First-principles data

rhombohedral MgSbO3 (#146) | r²SCAN | volume: 11.7 Å³/atom
NaNdW2O8 (I-4) | r²SCAN | volume: 13.4 Å³/atom